Within DFT-r2SCAN, CeGd3N4 (P2/c) is found to have a volume of 15.6 Å³/atom. Within DFT-r2SCAN, La5Y3 (Cmmm) is found to have a C44 of 27.2 GPa, a C55 of 25.1 GPa and a C66 of 23.0 GPa. Zr2Co6C (Fm-3m) was studied in DFT-r2SCAN, where its magnetization M equals 0.22 Bohr magnetons per atom. Within DFT-r2SCAN, V3Si2 (P4/mbm) is found to have a C11 of 352 GPa, a C12 of 110 GPa, a C13 of 106 GPa, a C33 of 293 GPa, a C44 of 147 GPa and a C66 of 140 GPa.